Computed values

According to r²SCAN, interstitial O near the interface of SiO2 on the polar faces of 4H-SiC (0.7 Å into the amorphous SiO2 from interface 1, the Si face, (0001), of 4H-SiC against SiO2, bonded to 1 C + 1 Si at charge +2, bonded to 1 Si at charge -2) (remark: one site in one model; one charge is only metastable; the same calculation in HSE06 missed its lab check) has a Fermi level above the 4H-SiC VBM at which charge states 0 and -1 have equal formation energy of 3.18 eV, a Fermi level above the 4H-SiC VBM at which charge states 0 and -2 have equal formation energy of 3.03 eV and a Fermi level above the 4H-SiC VBM at which charge states -1 and -2 have equal formation energy of 2.88 eV.